Calculated properties

When PrBi2O4Br in P4/mmm is calculated with r²SCAN, the single-axis rms displacement u_rms (Pr, 298 K) is 0.078 Å, the single-axis rms displacement u_rms (Bi, 298 K) is 0.080 Å, the single-axis rms displacement u_rms (O, 298 K) is 0.088 Å and the single-axis rms displacement u_rms (Br, 298 K) is 0.131 Å.

When BaNi2Al9 in P6/mmm is calculated with r²SCAN, the single-axis rms displacement u_rms (Ba, 298 K) is 0.106 Å, the single-axis rms displacement u_rms (Ni, 298 K) is 0.070 Å and the single-axis rms displacement u_rms (Al, 298 K) is 0.091 Å.

We ran r²SCAN on NdY3S6 in P21/m and found that its single-axis rms displacement u_rms (Nd, 298 K) is 0.082 Å, its single-axis rms displacement u_rms (Y, 298 K) is 0.086 Å and its single-axis rms displacement u_rms (S, 298 K) is 0.088 Å.

When rhombohedral EuOF is calculated with r²SCAN, the single-axis rms displacement u_rms (Eu, 298 K) is 0.062 Å, the single-axis rms displacement u_rms (O, 298 K) is 0.076 Å and the single-axis rms displacement u_rms (F, 298 K) is 0.088 Å.

When BaNi2P4 in Immm is calculated with r²SCAN, the single-axis rms displacement u_rms (Ba, 298 K) is 0.096 Å, the single-axis rms displacement u_rms (Ni, 298 K) is 0.076 Å and the single-axis rms displacement u_rms (P, 298 K) is 0.074 Å.

When La6MgGe2S14 in P3 is calculated with r²SCAN, the single-axis rms displacement u_rms (La, 298 K) is 0.088 Å, the single-axis rms displacement u_rms (Mg, 298 K) is 0.100 Å, the single-axis rms displacement u_rms (Ge, 298 K) is 0.086 Å and the single-axis rms displacement u_rms (S, 298 K) is 0.094 Å.

When Zn2CrN3 in Cmc21 is calculated with r²SCAN, the single-axis rms displacement u_rms (Zn, 298 K) is 0.080 Å, the single-axis rms displacement u_rms (Cr, 298 K) is 0.061 Å and the single-axis rms displacement u_rms (N, 298 K) is 0.074 Å.

We ran r²SCAN on orthorhombic perovskite SmRhO3 and found that its single-axis rms displacement u_rms (Sm, 298 K) is 0.066 Å, its single-axis rms displacement u_rms (Rh, 298 K) is 0.054 Å and its single-axis rms displacement u_rms (O, 298 K) is 0.077 Å.